DFT results

Task: estimate the ωB97M-V/C-PCM//B3LYP-D4 result for H<sub>3</sub>PO<sub>4</sub>-assisted hydrolysis of the Si–Ge bond in the SiGe cluster model SiH(GeH<sub>3</sub>)<sub>2</sub>-GeH<sub>3</sub> in aqueous solution (adduct-free direct pathway, 1 M etchant, 3 added explicit waters) (remark: this method missed its lab check).
Answer: relative Gibbs energy of the pre-reactive complex (25 °C, separated reactants as zero) 40.8 kJ/mol, Gibbs energy of the first transition state relative to the separated reactants (Si-O forms, Si-Ge breaks and 2 H transfers, 25 °C) 139.5 kJ/mol, free energy at 25 °C of the bond-cleaved intermediate with a new group on the centre, relative to the isolated reactants 138.6 kJ/mol, G(TS2, 3 H transfers) − G(separated reactants) at 25 °C 136.9 kJ/mol and relative free energy of the product complex (PC) at 25 °C, with the sum of the isolated reactants set to zero 8.9 kJ/mol

Q: What does DFT (r2SCAN) give for P diffusion along the coincidence interface of Cu(111) with Ta-terminated WC-type TaN(0001) (matched at 4:3 surface cells, rotated by 30°, TaN strained by -0.6% and -0.6%) (remark: this method missed its lab check; an idealized interface)?
A: The E<sub>a</sub> along [-101], with any defect formation energy included is 0.82 eV and the E<sub>a</sub> along [1-21], with any defect formation energy included is 0.82 eV.

Q: What does DFT (PBEsol) give for W at the Σ5 (001) twist grain boundary in fcc Ir (1.35 solute atoms per nm²) (remark: the same calculation in r2SCAN missed its lab check)?
A: The segregation energy at the most stable site, relative to the most stable site in bulk Ir (negative = bound) is -0.21 eV.

Task: estimate the DFT (r2SCAN) result for Be on Ga's site next to F on N's site in wurtzite GaN in P63mc (charge +1, Cs symmetry, local vibrational mode: the 5th highest of 5, in a phonon gap) (remark: its lab check passed, but had no case like this).
Answer: harmonic wavenumber ν̃ 457 cm^-1 and harmonic frequency ω with nitrogen-15 substituted for one nitrogen-14 atom at a distance of 1.71 Å from the defect's beryllium 452 cm^-1

Q: What does RPBE//rev-vdW-DF2 give for the elementary step Si<sub>2</sub>H<sub>6</sub>* → SiH<sub>3</sub>SiH<sub>2</sub>* + H* on the Ni/Si-terminated NiSi(111) surface precovered by 1.3 iPr-amd nm⁻² (1.54 nm² cell, iPr-amd: N,N'-diisopropylacetamidinate) (remark: not checked against measurements; an adsorbed state may be short-lived)?
A: The surface reaction energy ΔE, each adsorbate in its own cell is -0.61 eV.

Q: What does HSE06 on r2SCAN geometries give for a Zn atom (bonded to 4 O; 2.58 Å from the defect) at interstitial H (charge -1; as a hydroxyl; nearest metals Ga at 2.3 Å, Zn at 2.4 Å, Zn at 2.6 Å, Zn at 2.7 Å and Zn at 2.9 Å) in gallium zinc oxide (amorphous, 1 Ga per 1 Zn) (remark: such values missed their lab check; a learned potential made the glass; metals trap two of the electrons)?
A: The zinc-67 quadrupolar coupling C_Q is -18.0 MHz.

Task: estimate the DFT (PBEsol) result for the solute Mg on the (111) surface of copper in Fm-3m, no. 225 (Mg adsorbed at a terrace fcc site, one atom every 7.6 Å along the step direction, unreconstructed stepped (332) surface with 11.7 Å wide terraces separated by close-packed, {111}-microfaceted B steps).
Answer: Δz above the unrelaxed top layer of the terrace 1.99 Å and d<sub>min</sub>(Mg-Cu) 2.53 Å

Q: What does r2SCAN+rVV10 give for the reaction Si-C + H2S → Si-SH + H-C of one molecule with one Si-C bond in OSG (SiCOH) with a Si-CH<sub>2</sub>-Si to Si-O-Si ratio of 1:3 (Si<sub>32</sub>C<sub>16</sub>O<sub>48</sub>H<sub>32</sub> cell) (for one representative 1.86 Å Si–C bond, attacked Si coordinated by 2 O and 2 C, leaving C by 2 H and 2 Si, at 107°, 110° and 115° to the breaking bond) (remark: the glass is a bond-switching model)?
A: The calculated E<sub>g</sub>(Γ) before the molecule arrives is 5.43 eV, the calculated E<sub>g</sub> (supercell, Γ, pre-reaction complex) is 5.12 eV, the calculated Γ-point band gap of the cell at the transition state is 3.44 eV and the calculated band gap E<sub>g</sub> of the simulation cell (Γ point, product) is 5.10 eV.

Task: estimate the DFT (r2SCAN) result for Lu on Hf's site next to Nb on Hf's site in monoclinic HfO2 in P21/c (charge 0) (remark: such values missed their lab check).
Answer: initial-state O 1s core-level binding energy shift relative to the pristine crystal for an atom 4.1 Å from the defect center -0.13 eV

Q: What does rev-vdW-DF2 give for an antiparallel bilayer of CdI2-type ZnCl2 on GaS sliding from AbbA BaC to AbbA CbA stacking (anion positions in capital letters, lowest plane first, strained to remove the lattice mismatch) (remark: not checked against measurements; this method probably binds layers somewhat too strongly)?
A: The interlayer binding energy (in AbbA CbA stacking) is 14.17 meV/Å², the barrier to slide out of AbbA CbA stacking is 11.28 meV per unit cell, the sliding barrier per area (out of AbbA CbA stacking) is 1.015 meV/Å² and the interlayer slip barrier from AbbA BaC stacking is 10.62 meV per unit cell.

Q: What does HSE06 ΔSCF give for an Al atom (bonded to 5 O at 1.78 to 1.89 Å; 1.7 Å from the defect's centre; 4.2 Å into the amorphous Al2O3 from the interface at the Ga face (0001) of Al0.25Ga0.75N) at an O vacancy (charge +2; 2.7 Å into the amorphous Al2O3 from the interface at the Ga face (0001) of Al0.25Ga0.75N) in a stack of Al<sub>2</sub>O<sub>3</sub> layer on the (0001) surface of Al<sub>0.25</sub>Ga<sub>0.75</sub>N (remark: atoms' shifts narrowly missed their lab check; one small model of the interface; the glass has partly ordered; the frozen core made Al's shifts 12% off in test molecules; includes this model's interface dipole)?
A: The Al 2p binding energy minus its average over interior sites of the Al<sub>0.25</sub>Ga<sub>0.75</sub>N without the defect is 2.10 eV.

Q: What does r2SCAN+rVV10 give for zinc blende ZnO doped with 8.33% Co on the cation sites (fully relaxed, single Zn<sub>44</sub>Co<sub>4</sub>O<sub>48</sub> SQS) (remark: an electronic state is unsure)?
A: The ECN(Zn) is 4.0, the average bond distance of Zn to its bonded neighbors is 1.965 Å, the ECN(Co) is 4.0, the average bond distance of Co to its bonded neighbors is 1.967 Å, the ECN(O) is 4.0 and the average bond distance of O to its bonded neighbors is 1.965 Å.

Task: estimate the HSE06 on r2SCAN geometries result for an H atom (of a hydroxyl; nearest O at 0.979 and 2.13 Å; its O has In at 2.16 Å (which has 6 O), In at 2.30 Å (5 O), In at 2.37 Å (6 O)) at interstitial H (charge +1; as a hydroxyl; nearest metals In at 2.5 Å, In at 2.5 Å, In at 2.6 Å, In at 3.1 Å and Ga at 3.3 Å) in a-InGaZnO (In:Ga:Zn = 3:2:1) (remark: such values missed their lab check, which had only other elements; a learned potential made the glass).
Answer: ²H C_Q 0.259 MHz and asymmetry η<sub>Q</sub> of the quadrupole coupling tensor 0.06

Q: What does hybrid DFT (HSE06) give for an N dangling bond (backed by two Si) with O in place of the N near the interface of nitrided SiO2 on Si(110) (0.2 Å from interface 2 on the Si side) (remark: one site in one model; the defect moves or rebonds away from this site; not checked against measurements)?
A: The passivation energy with atoms taken from or released to O<sub>2</sub> and N<sub>2</sub> molecules, E<sub>F</sub> at mid-gap of Si (negative exothermic) is -3.59 eV.

Task: estimate the DFT (r2SCAN) result for Ru self-diffusion along the coincidence interface of Ru(0001) with Ti-terminated TiN(111) (16:13 coincidence cell, rotation angle 13.9°, TiN strained by 0.3% and 0.3%) (remark: this method missed its lab check; an idealized interface).
Answer: E<sub>m</sub>(V_Ru) along [2-1-10] 2.26 eV, E<sub>m</sub>(V_Ru) along [01-10] 2.26 eV, E<sub>m</sub> of the Ru self-interstitial along [2-1-10] 1.35 eV and E<sub>m</sub> of the Ru self-interstitial along [01-10] 1.35 eV

Task: estimate the ωB97M-V/SMD//B3LYP-D4 with no outer waters result for the aqueous species Co(CH<sub>2</sub>N<sub>5</sub>)(OH)(H<sub>2</sub>O)<sub>4</sub>⁺ (octahedral, singlet, ligand bound by 1 ring N; ligand, in any protonation state: 5-aminotetrazolate) (remark: a structure keeps a stray imaginary mode).
Answer: HOMO level -8.962 eV, LUMO level (possibly a diffuse orbital) -0.322 eV, ΔG<sub>solv</sub> (implicit solvent) -360.7 kJ/mol and electric dipole moment μ (centre-of-mass origin) 11.72 D